DFT results

When (Zn, Sn)-codoped w-AlN with Zn on 8.33% and Sn on 8.33% of cation sites (stress-free, single Al₄₀Zn₄Sn₄N₄₈ special quasirandom structure, collective polarization reversal through the hexagonal-BN-like intermediate) is calculated with r²SCAN+rVV10, the mean travel of the anions relative to the cations is 1.196 Å and the effective charge of an anion over its travel is -2.97 e.
We ran r²SCAN+rVV10 on polar orthorhombic (Pca21) Hf0.5Zr0.5O2 with Al on 3.12% of the cation sites, Gd on 3.12% of the cation sites and compensating vacancies on 1.56% of the O sites (stress-free, one quasi-random Hf15Zr15AlGdO63 cell, uniform polarization reversal with oxygen crossing the cation planes, through Pbcm) and found that its mean travel of the anions relative to the cations is 0.744 Å and its effective charge of an anion over its travel is -2.01 e.
We ran r²SCAN+rVV10 on polar orthorhombic (Pca21) Hf₀.₇₅Zr₀.₂₅O₂ with Gd on 12.5% of the cation sites and compensating vacancies on 3.12% of the O sites (at zero stress, one Hf₂₁Zr₇Gd₄O₆₂ SQS realization, spatially uniform switching, roles of polar and spacer layers exchanged) and found that its mean travel of the anions relative to the cations is 0.466 Å and its effective charge of an anion over its travel is -1.97 e.
We ran r²SCAN+rVV10 on polar orthorhombic (Pca21) ZrO₂ with La on 6.25% of the cation sites and Nb on 6.25% of the cation sites ((001) film, -2% biaxial strain, Zr₂₈La₂Nb₂O₆₄ SQS cell, homogeneous polarization switching via the tetragonal phase) and found that its mean travel of the anions relative to the cations is 0.588 Å and its effective charge of an anion over its travel is -2.05 e.
When Si-doped polar orthorhombic Hf₀.₂₅Zr₀.₇₅O₂ (Pca2₁) with Si on 3.12% of cation sites (zero pressure, single Zr₂₄Hf₇SiO₆₄ SQS realization, uniform (no nucleation or domain walls) switching via Pbcm with through-plane O displacement past the cations) is calculated with r²SCAN+rVV10, the mean travel of the anions relative to the cations is 0.751 Å and the effective charge of an anion over its travel is -2.03 e.
When Pca2_1 ZrO₂:Mg with 3.12% Mg on the cation sublattice and 1.56% compensating plus 3.12% uncompensated V_O on the O sublattice (zero pressure, single Zr₃₁MgO₆₁ SQS realization, uniform (no nucleation or domain walls) switching through the tetragonal phase) is calculated with r²SCAN+rVV10, the mean travel of the anions relative to the cations is 0.553 Å and the effective charge of an anion over its travel is -1.98 e.
When polar orthorhombic (Pca21) HfO₂ with Y on 12.5% of the cation sites and compensating vacancies on 3.12% of the O sites ((001) film, 0% biaxial strain, Hf₂₈Y₄O₆₂ SQS cell, homogeneous polarization switching via the tetragonal phase) is calculated with r²SCAN+rVV10 (remark: the tetragonal structure is distorted), the mean travel of the anions relative to the cations is 0.412 Å and the effective charge of an anion over its travel is -1.98 e.
We ran r²SCAN+rVV10 on polar orthorhombic (Pca21) Hf₀.₂₅Zr₀.₇₅O₂ with Sc on 6.25% of the cation sites and compensating vacancies on 1.56% of the O sites (zero pressure, single Zr₂₃Hf₇Sc₂O₆₃ SQS realization, uniform (no nucleation or domain walls) switching via Pbcm with through-plane O displacement past the cations) and found that its mean travel of the anions relative to the cations is 0.706 Å and its effective charge of an anion over its travel is -2.01 e.
We ran r²SCAN+rVV10 on (Ca, Hf)-codoped w-AlN with Ca on 8.33% and Hf on 8.33% of cation sites ((0001)-oriented film at +1% epitaxial strain, biaxial, one Al₄₀Ca₄Hf₄N₄₈ special quasirandom structure, uniform switching through the hexagonal layered (h-BN-type) phase) and found that its mean travel of the anions relative to the cations is 1.094 Å and its effective charge of an anion over its travel is -3.03 e.
When polar orthorhombic (Pca21) ZrO₂ with La on 6.25% of the cation sites and compensating vacancies on 1.56% of the O sites ((111) film, -1% biaxial strain, Zr₃₀La₂O₆₃ SQS cell, homogeneous polarization switching via the tetragonal phase) is calculated with r²SCAN+rVV10, the mean travel of the anions relative to the cations is 0.506 Å and the effective charge of an anion over its travel is -1.97 e.
When polar orthorhombic (Pca21) HfO₂ with Sr on 6.25% of the cation sites and compensating vacancies on 3.12% of the O sites (+2% biaxially strained (111) film, disorder represented by a single Hf₃₀Sr₂O₆₂ SQS, concerted polarization flip via Pbcm as the oxygens pass between cations from one side of their plane to the other) is calculated with r²SCAN+rVV10 (remark: the polar phase is strongly distorted), the mean travel of the anions relative to the cations is 0.782 Å and the effective charge of an anion over its travel is -2.02 e.
We ran r²SCAN+rVV10 on Ti-doped polar orthorhombic ZrO₂ (Pca2₁) with Ti on 12.5% of cation sites (Zr₂₈Ti₄O₆₄ SQS (one configuration), (111) film strained biaxially by 0%, collective polarization reversal with role reversal of polar and spacer layers) and found that its mean travel of the anions relative to the cations is 0.530 Å and its effective charge of an anion over its travel is -1.96 e.